Simulation summary

compound	symmetry	system	functional	remark	isotropic hyperfine parameter a(⁶⁹Ga) [MHz]	dipolar hyperfine coupling T(⁶⁹Ga) (A∥ = A_iso + 2T) [MHz]
alpha-GaN	-	interstitial Mo atom, charge +3, spin 3/2, about Cs symmetry, nucleus: Ga with 4 N at 1.93 to 2.00 Å, 3.68 Å from the atom with the most spin, mean of 2 alike	r2SCAN on HSE06 geometries	the isotropic part lacks core polarization; in a test radical the isotropic part was over 25% off the all-electron value	18.7	1.49
ZB GaAs	-	complex formed by a Mg-on-Ga substitution and an interstitial H atom, charge -1, spin 1/2, about Cs symmetry, nucleus: Ga with 4 As at 2.41 to 2.47 Å, 4.86 Å from the atom with the most spin	DD-PBE0 on HSE06 geometries	this charge is never the stable one; not fully relaxed; the isotropic part lacks core polarization	210	4.71
β-Ga2O3	C2/m	Hf on Ga's site next to Li on Ga's site, charge +1, spin 1, on the Ga site with 4 O at a mean 1.84 Å and the Ga site with 6 O at a mean 2.00 Å, about C1 symmetry, nucleus: Ga with 6 O at 1.93 to 2.06 Å, 2.01 Å from the atom with the most spin	PBEsol on HSE06 geometries	the isotropic part lacks core polarization	-37.0	-0.47